DFT results

[rev-vdW-DF2//r²SCAN+rVV10] clean (100) surface of TiN, reaction [C4H7O]* + Ru(PhEt)(Et-chd) → [C4H7O]Ru(PhEt)* + Et-chd (Ru(PhEt)(Et-chd) = (1-ethyl-1,4-cyclohexadiene)(ethylbenzene)ruthenium) at a full inhibitor layer of butanal (bound by butanal → C4H7O* + ½ H2; 5.6 per nm²), simulation cell cross-section 1.78 nm² (remark: not checked against measurements; from a constrained structure, not a true saddle): ETS relative to the separated reactants = 4.82 eV
[r²SCAN-D4//ωB97X-D3(BJ)] metathesis reaction TiF₄ + AlH(CH₃)₂ → TiHF₃ + Al(CH₃)₂F in the gas phase (remark: not checked against measurements): 298 K reaction enthalpy = 12.2 kJ mol⁻¹
[DD-RSH-CAM] alpha-SnO (space group P4/nmm, tetragonal), Mg_{Sn} (remark: this method missed its lab check): stable dopant charge state q (the only one) = 0.00 e
[DFT-r2SCAN] amorphous In-Ga mixed oxide with a molar In-to-Ga ratio of 3:1, In atom (bonded to 5 O; 3.71 Å from the defect) at an O vacancy holding one H (charge +1; as H on metal; the missing O was bonded to 3 In; nearest metals In at 2.0 Å, In at 2.1 Å, In at 2.2 Å, In at 3.7 Å and In at 3.7 Å) (remark: not checked against measurements; a learned potential made the glass; without the cell's charged background, about 0.2 eV higher per unit of positive charge; with the core hole its sign may differ): In 1s binding energy shift without final-state effects, relative to the In average in the defect-free film = 0.10 eV, ΔEB(In 1s, initial state) with respect to the same site in the defect-free cell = 0.06 eV
[ωB97M-V//ωB97X-D3(BJ)] gaseous Se(SiMe3)2, name: bis(trimethylsilyl)selenium (remark: the ion is at best metastable): Si 3p character of the excess-electron orbital in the relaxed anion = 38 %, Se 4p character of the excess-electron orbital in the relaxed anion = 26 %, Si 3s character of the excess-electron orbital in the relaxed anion = 16 %, H 1s character of the excess-electron orbital in the relaxed anion = 6 %, C 2p character of the excess-electron orbital in the relaxed anion = 6 %, portion of the geometry-optimised anion's extra-electron orbital falling outside the shells occupied in the free atoms = 5 %
[DFT-r2SCAN] Pca2₁ ZrO₂ with 12.5% Dy on cation sites, compensated by vacancies on 3.12% of O sites, fully relaxed, single Zr₂₈Dy₄O₆₂ SQS (remark: not checked against measurements; a more distorted form of the stress-free polar phase is lower): unit-cell parameter a = 5.302 Å, b-axis lattice constant = 5.115 Å, cell parameter c = 5.169 Å
[binary-encounter-Bethe (BEB) theory on Hartree-Fock orbitals with an ωB97M-V threshold] gaseous WCl(OH), name: chloro(hydroxo)tungsten (remark: not checked against measurements; Hartree-Fock's electronic state may differ from DFT's; a ground state's spin is unsure): Maxwell-averaged electron ionisation rate coefficient ⟨σv⟩ at Te = 2 eV = 5.2e-16 m³/s, Maxwell-averaged electron ionisation rate coefficient ⟨σv⟩ at Te = 3 eV = 3.2e-15 m³/s, Maxwell-averaged electron ionisation rate coefficient ⟨σv⟩ at Te = 5 eV = 1.7e-14 m³/s, Maxwell-averaged electron ionisation rate coefficient ⟨σv⟩ at Te = 10 eV = 7.7e-14 m³/s
[harmonic transition-state theory on rev-vdW-DF2] loss of one F atom from adsorbed SiF₂ to the Mo(110) surface, leaving SiF* and F* (remark: this method missed its lab check on barriers): log10 kf(200 °C) in s⁻¹ = 9.3, log10 kf(300 °C) in s⁻¹ = 9.9, log10 kf(400 °C) in s⁻¹ = 10.3, log10 of the reverse rate constant in s⁻¹ at 300 °C, per site at unit coverages = 6.1, log10 of the reactive sticking coefficient at 300 °C = 0.0
[RPBE on rescaled r²SCAN geometries (VASP)] Al (space group Fm3̄m, cubic), Al vacancy at the coherent twin boundary on (111), bulk site taken as the zero of energy (remark: not checked against measurements): segregation energy in a hexagonally stacked layer 0.0 Å from the fault centre = 0.054 eV, site energy at 2.3 Å from the fault center (cubic stacking) = -0.044 eV
[rev-vdW-DF2//r²SCAN+rVV10] Si(100)-(2×1), with one H on each dimer atom, reaction HfCp2Me2 → Hf(C5H5)2Me* + Me* (opening one of the surface's Si-Si bonds; HfCp2Me2 = bis(cyclopentadienyl)dimethylhafnium), 1.18 nm² cell (remark: not checked against measurements): adsorbed-product state energy with respect to the isolated reactants = -0.44 eV
[LAK on r²SCAN geometries] amorphous In-Ga-Zn oxide (In:Ga:Zn = 1:3:6), O atom (neighbours Ga at 1.88 Å (which has 4 O), Ga at 1.89 Å (4 O), Ga at 2.30 Å (4 O); 5.26 Å from the defect) at an O vacancy holding one H (charge 0; as H on metal; the missing O was bonded to 1 Ga and 3 Zn; nearest metals Zn at 1.5 Å, Ga at 2.1 Å, Zn at 2.6 Å, Zn at 3.1 Å and Ga at 3.2 Å) (remark: a learned potential made the glass; this form is never the stable one in HSE06): atomic s spin population ρs in the PAW sphere = 0.009 electrons, p component of the local spin magnetization in the PAW sphere = 0.087 electrons
[rev-vdW-DF2//r²SCAN+rVV10] AsEt3 adsorbed on α-cristobalite SiO2(101) with 4.9 single silanols per nm², molecularly adsorbed at 0.61 per nm² (remark: the same calculation in r2SCAN+rVV10 missed its lab check): adsorption energy (negative if bound) = -0.65 eV
[PBE0-D3(BJ)//ωB97X-D3(BJ)] ZrHCl₂ + H channel of gas-phase ZrH₂Cl₂ dissociation (remark: not checked against measurements): bond dissociation energy at 0 K = 2.87 eV
[optB88-vdW//rev-vdW-DF2] CHCHCHCHCHO adsorbed on the Rh(111) surface (remark: the same calculation in rev-vdW-DF2 missed its lab check): E_form (ref. CH₄(g), H₂O(g), H₂(g)) = 4.46 eV
[DFT-r2SCAN] amorphous Ga-Zn mixed oxide with a molar Ga-to-Zn ratio of 1:5, 12 O atoms (those within 4 Å of the defect) at an O vacancy (charge +2; the missing O was bonded to 1 Ga and 3 Zn; nearest metals Zn at 2.3 Å, Zn at 2.4 Å, Ga at 2.7 Å, Zn at 2.7 Å and Zn at 3.2 Å) (remark: not checked against measurements; a learned potential made the glass; without the cell's charged background, about 0.2 eV higher per unit of positive charge): initial-state ⟨EB(defect) − EB(no defect)⟩ for the O 1s level of the same atoms = 0.32 eV
[one-shot HSE06 on r²SCAN+rVV10 orbitals and geometries] nonpolar o-phase (Pbcn) ZrO₂ (100) film with 4 layers of metal ions and vacuum on both sides, indexed with a = 5.0 Å, b = 5.6 Å, c = 5.2 Å, no adsorbates (remark: not checked against measurements): E_rel of the parent crystal (reference: bulk monoclinic P21/c) = 108.6 meV per cation
[DFT-HSE06] O_i in a-In-Ga-O (In:Ga = 1:5), site that forms a peroxide in charge state 0, with one O bonded to Ga at 1.89 Å and In at 2.19 Å and the other to Ga at 1.92 and 1.99 Å (remark: a learned potential made the glass; not checked against measurements, and a related check on crystals missed; a single hole may be bound too weakly; one site in one model; a lower form of another sort isn't counted): effective U parameter (correlation energy) = -0.90 eV
[r²SCAN with a full core hole] amorphous form of InGaZnO₄, O atom (neighbours Ga at 1.87 Å (which has 4 O), Zn at 1.96 Å (4 O), Zn at 2.14 Å (4 O), Ga at 2.24 Å (5 O)), no defects, quench #6, broadening = 1 eV, energy calibrated to expt. ZnO peak (remark: such values missed their lab check; a learned potential made the glass): photon energy at which the O K-edge absorption cross section first reaches 0.25 Mb = 532.43 eV, E_centroid (O K-edge XAS, 528–548 eV) = 538.27 eV, position of the 1st of 3 absorption peaks at the O K edge = 534.5 eV, position of the 2nd of 3 oxygen K-edge absorption peaks = 538.4 eV, O K-edge XAS peak energy E_peak (3rd of 3) = 544.2 eV
[HSE06 on r²SCAN+rVV10 geometries] antipolar orthorhombic (Pbca) Hf₀.₅Zr₀.₅O₂ doped with 3.12 cat.% Ca, charge-compensated by oxygen vacancies on 1.56% of the O sites, in-plane cell vectors of the polar phase's (001) plane scaled by -1% biaxial strain, own orientation of lowest energy, one special quasi-random Zr₁₆Hf₁₅CaO₆₃ cell (remark: not checked against measurements): calculated electronic band gap (counting any defect levels) = 5.4 eV
[transition-state theory on HSE06-D3(BJ)//r²SCAN+rVV10] amorphous Al₂O₃ film surface with an areal OH density of 7.2/nm², reaction O-H* + MoO2Cl2 → O-MoO2Cl* + HCl at a full inhibitor layer of 1,2-ethanedithiol (bound by ethanedithiol + OH* → C2H5S2* + H2O; 2.7 per nm²), at a gas pressure of 10 Pa, in a 1.11 nm² simulation cell (remark: not checked against measurements; one patch of a glass that a learned potential made; the slab has a lower form; with estimated vibrations): log10 k_fwd (k_fwd in s⁻¹, adsorbed reactant) at 400 °C = -1.2
[HSE06 (partly with r²SCAN force constants) + T-matrix and Boltzmann transport] 4H-SiC (space group P6₃mc, hexagonal), Cuᵢ, 4H structure, charge state +1, orientationally averaged, electron-phonon scattering not included (remark: the same calculation in r2SCAN missed its lab check on dopants that give free carriers; the defect's scattering is probably a little low; from a small supercell, whose images affect the defect strongly): defect concentration for a 10% reduction in lattice thermal conductivity at 300 K = 1.8e+18 per cm³, defect concentration for a 50% reduction in lattice thermal conductivity at 300 K = 5.4e+19 per cm³
[CCSD(T)//ωB97X-D3(BJ)] MgH + H channel of gas-phase MgH₂ dissociation (remark: not checked against measurements): bond dissociation energy at 0 K = 2.99 eV
[HSE06 ΔSCF on r²SCAN geometries] amorphous form of Ga₂O₃, O atom (neighbours Ga at 1.87 Å (which has 4 O), Ga at 1.89 Å (5 O), Ga at 1.89 Å (4 O); 3.48 Å from the defect) at an O vacancy holding two H (charge 0; as two H on metals; the missing O was bonded to 3 Ga; nearest metals Ga at 1.6 Å, Ga at 1.8 Å, Ga at 2.7 Å, Ga at 2.8 Å and Ga at 3.4 Å) (remark: not checked against measurements; a learned potential made the glass): O 1s core-level shift (CLS) from the mean O binding energy in the pristine film = 0.97 eV
[PBEsol on r²SCAN+rVV10 geometries] slab model of the orthorhombic Pca21 Hf₀.₅Zr₀.₅O₂ (101) surface (free-standing, 8 cation layers), spontaneous polarization along c, Hf and Zr on alternating atomic planes, 2:1 F-for-O exchange, 1 O replaced per 37 Å² of each surface (remark: not checked against measurements; includes the effect of the field from its faces' net charge; it may have no barrier to the lower form; only metastable): surface excess energy per unit area, averaged over the top and bottom surfaces and referenced to the crystal and free HF and H₂O at 0 K = 0.512 J m-2, formation energy relative to bulk monoclinic P21/c and gas-phase HF and H₂O at 0 K = 202.2 meV per cation, substitution energy per O replaced with 2 F, relative to the clean slab, with HF as reactant and H₂O as by-product (negative if exothermic) = -3.031 eV